DFT results

| compound | space group | case | functional | remark | result |
|---|---|---|---|---|---|
| SrCa4O5 | C2/m | Mn on Ca's site, site 4i at 0.4 0 0.6, in the growth that favours it most | r²SCAN with HSE06 band edges | - | formation energy (charge 0, Fermi level at VBM) 0.66 eV |
| Zr$_3$O$_3$N$_2$ | Cmcm | substitutional niobium impurity at the zirconium site (NbZr), 8f (0, 0.14, 0.56), growth conditions giving the lowest defect formation energy | r²SCAN with HSE06 band edges | further charges may be stable | formation energy (charge +1, Fermi level at VBM) -1.70 eV; formation energy (charge 0, Fermi level at VBM) 1.66 eV; formation energy (charge -1, Fermi level at VBM) 5.23 eV; formation energy (charge -2, Fermi level at VBM) 9.24 eV; formation energy (charge -3, Fermi level at VBM) 13.23 eV |
| C-type Sc$_2$O$_3$ | - | interstitial tungsten (W$_{i}$), optimal growth conditions for forming the defect | r²SCAN with HSE06 band edges | further charges may be stable | formation energy (charge 0, Fermi level at VBM) 6.50 eV |
| zircon-type ScAsO$_4$ | - | scandium self-interstitial (Sc$_{i}$), optimal growth conditions for forming the defect | r²SCAN with HSE06 band edges | - | formation energy (charge +2, Fermi level at VBM) -0.95 eV |
| La2Ti2O7 | P21 | interstitial O, in the growth that favours it most | r²SCAN with HSE06 band edges | - | formation energy (charge +3, Fermi level at VBM) -1.40 eV; formation energy (charge +1, Fermi level at VBM) 0.83 eV |
| columbite MgNb$_2$O$_6$ | - | substitutional nitrogen impurity at the oxygen site (NO), position 8d, fractional coordinates 0.24, 0.38, 0.42, growth limit with the lowest E$_{form}$ for this defect | r²SCAN with HSE06 band edges | further charges may be stable | formation energy (charge +3, Fermi level at VBM) -2.87 eV; formation energy (charge +2, Fermi level at VBM) -1.16 eV; formation energy (charge +1, Fermi level at VBM) 0.72 eV |
| ZnO | F-43m | zinc self-interstitial (Zn$_{i}$), optimal growth conditions for forming the defect | r²SCAN with HSE06 band edges | further charges may be stable | formation energy (charge +2, Fermi level at VBM) -1.73 eV; formation energy (charge +1, Fermi level at VBM) 0.55 eV |
| indium gallium zinc oxide | R3m, No. 160 | K-for-Zn substitution, at the defect's most favorable μ limit | r²SCAN with HSE06 band edges | further charges may be stable | formation energy (charge +1, Fermi level at VBM) 4.05 eV; formation energy (charge 0, Fermi level at VBM) 3.54 eV; formation energy (charge -1, Fermi level at VBM) 4.54 eV |
| MgHg2S3 | Imm2 | interstitial Hg, in the growth that favours it most | r²SCAN+rVV10 with HSE06 band edges | further charges may be stable | formation energy (charge +2, Fermi level at VBM) -0.93 eV; formation energy (charge +1, Fermi level at VBM) 0.57 eV; formation energy (charge 0, Fermi level at VBM) 2.10 eV |
| MgCd$_7$O$_8$ | P3m1 | interstitial hydrogen (H$_{i}$), optimal growth conditions for forming the defect | r²SCAN with HSE06 band edges | - | formation energy (charge 0, Fermi level at VBM) 0.13 eV |
| Ba4Ga2O7 | P21/c | La on Ba's site, site 4e at 0.25 0.21 0.96, in the growth that favours it most | r²SCAN with HSE06 band edges | - | formation energy (charge +1, Fermi level at VBM) -3.05 eV; formation energy (charge -1, Fermi level at VBM) 5.21 eV |
| SrCaSe2 | P4/nmm | Mn on Ca's site, in the growth that favours it most | r²SCAN+rVV10 with HSE06 band edges | - | formation energy (charge +2, Fermi level at VBM) 0.47 eV; formation energy (charge +1, Fermi level at VBM) 0.34 eV; formation energy (charge 0, Fermi level at VBM) 0.65 eV |